DFT results

Task: estimate the DFT-HSE06 result for Al on Si's site next to interstitial Cr in diamond cubic Si (Fd-3m) (charge +1, spin 2, about Cs symmetry, nucleus: Si with 4 Si at 2.33 to 2.36 Å, 4.86 Å from the atom with the most spin, mean of 2 alike).
Answer: net spin on the atom (in its Voronoi cell) 0.008 electrons, net s spin on the atom (in its PAW sphere) 0.002 electrons and net d spin on the atom (in its PAW sphere) 0.001 electrons

Q: What does DFT-HSE06 give for the phosphorus–vacancy complex (P_{Si}–V_{C}) in 4H-CSi (4H polytype, charge +2, spin 1/2, on the quasi-cubic site of C and the quasi-cubic site of Si, about C3v symmetry, nucleus: Si with 3 C at 1.85 to 1.86 Å, 3.25 Å from the atom with the most spin, mean of 3 alike)?
A: The net spin on the atom (in its Voronoi cell) is 0.079 electrons, the net s spin on the atom (in its PAW sphere) is 0.005 electrons, the net p spin on the atom (in its PAW sphere) is 0.020 electrons and the net d spin on the atom (in its PAW sphere) is 0.004 electrons.

Task: estimate the DD-PBE0 on HSE06 geometries result for an interstitial molybdenum atom (Mo_{i}) in baddeleyite-type HfO2 (charge -3, spin 1/2, about C1 symmetry, nucleus: Hf with 7 O at 2.04 to 2.25 Å, 4.4 Å from the atom with the most spin) (remark: this charge is never the stable one).
Answer: net spin on the atom (in its Voronoi cell) 0.008 electrons

Task: estimate the r2SCAN on HSE06 geometries result for the carbon–hydrogen complex (C_{Si}–H_{i}) in alpha-quartz O2Si (P3221) (charge 0, spin 1/2, about C1 symmetry, nucleus: Si with 4 O at 1.60 to 1.61 Å, 2.93 Å from the atom with the most spin) (remark: this charge is never the stable one).
Answer: net spin on the atom (in its Voronoi cell) 0.014 electrons